{"formula": "wurtzite GaN", "case": "substitutional sodium impurity at the gallium site, q = -1, point group Cs, approximately C_3v", "xc": "r²SCAN", "mean separation of the defect's sodium atom from 4 neighbouring nitrogen atoms [Å]": 2.197, "total magnetic moment (spin contribution) [Bohr magnetons]": 1}
{"formula": "AlHF2 adsorbed on the Al/Ru-terminated RuAl(110) surface", "xc": "rev-vdW-DF2", "shortest adsorbate-to-substrate Al–Ru bond distance [Å]": 2.48, "shortest bond from adsorbate Al to surface Al [Å]": 2.72, "shortest adsorbate-to-substrate F–Al bond distance [Å]": 1.99, "shortest adsorbate-to-substrate H–Ru bond distance [Å]": 1.68, "r_max(Al–F), adsorbate-internal bonds [Å]": 1.80, "Al–H bond length in the adsorbate [Å]": 1.93}
{"formula": "OH-terminated α-cristobalite SiO2(101) with 4.9 OH nm⁻² as single silanols", "case": "reaction O-H* + O-Mg(C5H5)* → (O)2Mg* + CpH (later ligand exchange; following O-H* + MgCp2 → O-Mg(C5H5)* + CpH; the grafted Mg is bonded to one O and one OH of the surface), in-plane supercell area of 1.63 nm²", "xc": "transition-state theory on RPBE//r2SCAN+rVV10", "remark": "r2SCAN+rVV10 missed its lab check on barriers; a lower path may exist; may be largely strain", "common logarithm of the barrier-crossing rate coefficient in s⁻¹ at 100 °C": 7.3, "common logarithm of the barrier-crossing rate coefficient in s⁻¹ at 200 °C": 8.4, "common logarithm of the barrier-crossing rate coefficient in s⁻¹ at 300 °C": 9.1, "common logarithm of the barrier-crossing rate coefficient in s⁻¹ at 400 °C": 9.7}
{"formula": "clean Mo(110) surface", "case": "N atom (in C10H24N3W; bonded to C and W, and to Mo of the surface) of reacted W(NtBu)2(NMe2)2 (split into C10H24N3W (on Mo) and C2H6N (on Mo)), adsorbate coverage of 0.65 per nm²", "xc": "r2SCAN on r2SCAN+rVV10 geometries", "remark": "other products may be lower", "net Bader charge of the nitrogen atom in the ground state [e]": -1.25, "final-state Bader charge of N, including the core-hole charge [e]": -1.19, "ΔN_Bader of the adsorbate (core-hole state minus ground state, overestimates charge transfer)": 0.83}
{"formula": "Ge-N bond-breaking reaction in wet etching of an oxidized germanium nitride surface (modeled as the cluster GeF3-NH2) by aqueous OH⁻", "case": "microsolvated by 3 extra waters, 1 mol/L etchant, associative route", "xc": "ωB97M-V/C-PCM//B3LYP-D4", "remark": "this method missed its lab check", "ΔG(TS4) vs. separated reactants (Ge–N cleavage, 25 °C) [kJ/mol]": -101.4, "free energy of the product complex with respect to the isolated reactants at 25 °C [kJ/mol]": -130.1}
{"formula": "O vacancy with added H and F near the interface of SiO2 on the polar faces of 4H-SiC", "case": "depth 0.9 Å in a-SiO2 from interface 1, on Si-face 4H-SiC (0001)", "xc": "HSE06", "remark": "one site in one model; its depth differs with its charge; not checked against measurements", "binding energy (positive if bound) relative to free H and F atoms, charge 0 before and after [eV]": 6.81, "binding energy (positive if bound) relative to a free H atom and a free F atom (Fermi level at mid-gap of 4H-SiC) [eV]": 6.81, "binding energy (positive if bound) relative to a free H atom and a free F atom (Fermi level at the CBM of 4H-SiC) [eV]": 6.81}
{"formula": "clean (10-10) surface of β-Si3N4", "case": "C atom (in a molecule with no bond to the surface; bonded to 3 H and Ga; C-Ga 1.92 Å) of intact adsorbed GaMe3, adsorbate coverage of 0.76 per nm²", "xc": "r2SCAN+rVV10", "remark": "partly dissociated, with a bond stretched by over 18%; at best metastable, as a reacted form is lower", "d_C-H [Å]": 1.09, "height relative to the topmost heavy atom of the surface before adsorption [Å]": 5.4}
{"formula": "interstitially incorporated Zn in amorphous Si2N2O", "case": "q = 0 e, averaged over the simulation cells", "xc": "r²SCAN", "remark": "a learned potential made the glass; the guest binds to a flaw of the glass in some cells", "total magnetic moment in the initial state of migration [Bohr magnetons]": 0.0, "dNN(Zn) in the initial state of migration [Å]": 2.14, "glass strain energy at the initial minimum of the migration path [eV]": 3.87}
{"formula": "the reaction AlI3* → AlI2* + I* on Al-terminated Al3Ti(110) precovered with 17.1 Al per nm²", "case": "1.4 nm² cell", "xc": "harmonic transition-state theory on optB88-vdW//rev-vdW-DF2", "remark": "the same calculation in rev-vdW-DF2 missed its lab check on clean surfaces' barriers; may be too fast, as any rise to the separated fragments isn't counted", "log10 of the reaction probability per gas-surface collision at 300 °C": 0.0}
{"formula": "otherwise unpassivated InAs(110) surface", "case": "reaction PH3(g) + Cl* → PH2* + HCl(g) (exchange with a surface group; the molecule's H atom bonds to the surface group's Cl atom, and the rest of the molecule stays on the surface) at a surface In atom, As-H at a neighbouring site, 1.57 nm² periodic surface cell", "xc": "rev-vdW-DF2//r2SCAN+rVV10", "remark": "not checked against measurements; no saddle was found; the barrier may be largely the molecule's release from another site", "surface reaction barrier from the adsorbed reactant, E_act [eV]": 1.68}
{"formula": "ferroelectric Pca2_1 ZrO2(001) film sandwiched between Mo(110) electrodes under short-circuit conditions", "case": "8 cation planes thick, bcc Mo strained to fit the film, abrupt single-domain model, polarization counted from cubic fluorite, with 1/2 O added and 1/2 H added for each outermost cation at its top interface, polarized away from the top interface", "xc": "PBEsol with a finer k-mesh on r2SCAN+rVV10 geometries", "remark": "not checked against measurements; includes any change in the interface's reconstruction", "hydroxylation energy of the stoichiometric interface relative to O2 and H2 at 0 K, uncorrected [eV per OH added]": -4.37}
{"formula": "clean Rh(111) surface", "case": "W atom (in F4W; bonded to 4 F, and to Rh of the surface) of the adsorbed product of the step WF5* → WF4* + F* (earlier: WF6 dissociates at its bond to F), adsorbate coverage of 1.01 per nm²", "xc": "RPBE ΔSCF on r2SCAN+rVV10 geometries", "remark": "not checked against measurements; the product may have lower forms; less sure for a transition metal in a compound", "W 4f7/2 BE shift from W with 6 bonded F neighbors in WF6 vapor (WF of the adsorbate-free surface added) [eV]": -6.24}
{"formula": "W", "sg": "#229", "case": "periodically ordered alloy containing 1 In_W per 16 W lattice sites, neutral W15In supercell, space group Pm-3m, uniaxial tension along [100], transverse stresses relaxed", "xc": "PBEsol", "σ_true (tension, ε = 15%) [GPa]": 22.0, "σ_true (tension, ε = 17.5%) [GPa]": 21.9, "σ_true (tension, ε = 20%) [GPa]": 17.6}
{"formula": "adsorbate-free GaSb(110)", "case": "neutral O atom on Sb's site, A = 1.58 nm² per surface cell", "xc": "r2SCAN+rVV10", "remark": "includes a rearrangement of the surface; the dopant has lost some of that site's bonds", "avg. O-host bond length (O in atomic layer 2) [Å]": 1.96, "d_mean of the O–host bonds, O in the 3rd atomic layer [Å]": 1.98, "mean O-host bond length, fourth atomic layer [Å]": 1.99, "d_avg of the O–host bonds with O in atomic layer 6 [Å]": 1.99}
{"formula": "near-interface Si DB (three Si back bonds) with extra O in HfO2/Si(001)", "case": "at a depth of 0.7 Å in Si, measured from interface 2 between its lower (001) face and HfO2", "xc": "HISS", "remark": "one site in one model; the site was built around H, so may be tight; a lower structure may be missing; the passivant also bonds to other atoms; not checked against measurements", "O binding energy at fixed charge state q = -1 (free-atom reference, positive = bound) [eV]": 7.54, "energy gained on binding a free oxygen atom when the Fermi level lies at the valence band maximum of silicon [eV]": 7.20, "O binding energy with respect to the isolated atom, Fermi energy at the centre of the Si band gap (positive if binding is favourable) [eV]": 7.54, "dissociation energy to release a free O atom with the Fermi level at the CBM of Si (positive if bound) [eV]": 7.54}
{"formula": "quartz-type GeO2", "case": "silicon-fluorine pair (Si_Ge–F_O), charge +1, C1 symmetry, local vibrational mode: the highest of 9", "xc": "RPBE at r2SCAN's lattice", "remark": "its lab check passed, but had no case like this; may lie within the host's longitudinal optical band", "harmonic frequency ω [cm^-1]": 992}